Calculated properties

single Fe atom on freestanding pristine monolayer TaS₂ in the 1H phase, at the transition state for passing through by rev-vdW-DF2 → distortion energy of the sheet 3.14 eV
IGZO (space group P2/m), Li replacing Zn, Ga and Zn ordered in rows, charge 0, spin 1/2, about C1 symmetry, nucleus: O with 2 Ga at 1.86 to 2.12 Å and 2 Zn at 2.03 to 2.04 Å, 2.64 Å from the atom with the most spin by PBEsol on HSE06 geometries → ¹⁷O A_iso -0.02 MHz, electron–nuclear dipolar coupling constant T for ¹⁷O (A∥ = A_iso + 2T) -10.8 MHz, ¹⁷O quadrupolar coupling constant CQ -2.52 MHz, net unpaired spin inside the atomic Voronoi polyhedron 0.063 electrons
hydroxylated monoclinic ZrO₂(1̄11) slab carrying 4.5 bridging OH groups per square nanometer, band of the bend of OH bonded to two Zr (the lower in wavenumber of 2 such; 3 modes per cell), 1.3 nm² cell by GGA-PBEsol (remark: not checked against measurements; rough, from few k-points) → infrared band strength per cell, summed over the two in-plane axes 340 km/mol
copper dialuminide (space group I4/mcm), Br at an interstitial site, under 1 bar each of HBr and H2, if no compound forms by PBEsol on rescaled r²SCAN geometries (remark: not checked against measurements; the small cell strains the interstitial, raising its energy) → common logarithm of the equilibrium Br-to-host atom ratio in solid solution at 100 °C -44.4, common logarithm of the equilibrium Br-to-host atom ratio in solid solution at 400 °C -27.1, common logarithm of the equilibrium Br-to-host atom ratio in solid solution at 800 °C -19.0
amorphous In-Zn oxide (In:Zn = 1:5), Zn atom (bonded to 4 O at 1.89 to 2.01 Å), defect-free, quenched sample 2 by HSE06 on r²SCAN geometries (remark: such values missed their lab check; a learned potential made the glass) → nuclear quadrupole coupling constant C_Q of ⁶⁷Zn -22.9 MHz
H-transfer step from adsorbed CH₂CHCH₂O to the Cu(111) surface, CH₂CHCH₂O* → CH₂CHCHO* + H* by optB88-vdW//rev-vdW-DF2 (remark: the same calculation in rev-vdW-DF2 missed its lab check) → ETS − EIS, with the adsorbed reactant as initial state 0.99 eV
Si0.5Ge0.5(100)-(2×1), with one H on each dimer atom, reaction Si-H* + ZnEt2 → Si-ZnEt* + C2H6 (ligand exchange on a hydrogen-ended surface), 1.22 nm² cell by r²SCAN+rVV10 (remark: one random arrangement of the alloy) → interatomic distance of the newly created Zn-Si bond in the reaction product 2.33 Å
trinickel silicide (space group Pm3̄m), (111) APB, with a shift of 1/2[1-10] by r²SCAN (remark: rough) → dilatation normal to the fault plane 0.04 Å
alpha-quartz silica (space group P3₂21), Sn replacing Si paired with C replacing Si, charge +1, spin 1/2, about C1 symmetry, nucleus: Si with 4 O at 1.61 to 1.62 Å, 4.22 Å from the atom with the most spin by PBEsol on HSE06 geometries → net unpaired spin inside the atomic Voronoi polyhedron 0.000 electrons
Σ43 (761)[-111] symmetric tilt grain boundary in bcc Mo by GGA-PBEsol (remark: not checked against measurements) → work of separation into two free surfaces 4.90 J/m^2
the FeB-type TiSi(010) / 4 atomic planes of hcp Ru(0001) / FeB-type TiSi(010) junction, listed from the bottom up, matched at 3:15:3 surface cells, strained by up to 2.1%, each crystal's close-packed rows turned from the last one's by 8° then 8° by LAK + Landauer transport (remark: the same calculation in r2SCAN missed its lab check on sharp joins of pure metals; an idealized interface; a lower structure may exist) → ASR (area-specific resistance) 7.53 fΩ m², 1 − T̄ (T̄ = mean electron transmission probability) 65.0 %, Landauer conductance divided by cross-sectional area 0.08637 ×10¹⁵ S/m²
2H-aluminum nitride, N self-interstitial paired with Ge replacing Al, in its lowest form at each charge by HSE (remark: not checked against measurements) → Fermi level above EV at which the stable charge state changes between 0 and -2, for a hydrostatic volume change of -1.5% 4.533 eV, Fermi level above EV at which the stable charge state changes between 0 and -2, for a hydrostatic volume change of +1.5% 4.462 eV, CTL (0/-2) referenced to the valence band edge, -2% in-plane biaxial strain on (001) 4.604 eV, CTL (0/-2) referenced to the valence band edge, +2% in-plane biaxial strain on (001) 4.374 eV, CTL (0/-2) from the valence band edge at -1% strain, [100] uniaxial loading, most favourable orientation 4.532 eV, CTL (0/-2) from the valence band edge at +1% strain, [100] uniaxial loading, most favourable orientation 4.483 eV